| Formula | Functional | Remark | Valence-band edge of the bottom layer above that of the top layer [eV] |
|---|---|---|---|
| CH/CdI2 bilayer | r2SCAN+rVV10 with HSE06 band edges | this method failed a lab check: barrier for holes | -1.30 |
| SnSb2Te4/ZrS3 bilayer | r2SCAN+rVV10 with HSE06 band edges | this method failed a lab check: barrier for holes | -1.53 |